First-principles data

When the etch step *GaBr + HBr(g) → *GaBr-Br + H (on 1 Sb), where Br is shared with Ga (HBr splitting its H-Br bond; once the site has reacted with 1 HBr) on bare GaSb(110) (1.58 nm² cell) is calculated with r2SCAN+rVV10 (remark: charges from the smooth valence density), the total Bader charge of the gas-derived atoms in the adsorbed product state is -0.81 e.
When the reaction N-H* + Ta(NtBu)(NEt2)3 → N-Ta(NHtBu)(NEt2)3* (addition across a double bond) on β-Si3N4(0001) with 6.0 NH2 and 6.0 NH per nm² (1.50 nm² cell) is calculated with r2SCAN+rVV10 (remark: charges from the smooth valence density), the total atomic charge from Bader analysis of the atoms that came from the gas, at the TS is 0.16 e and the total Bader charge of the atoms that came from the gas, with the products adsorbed is 0.20 e.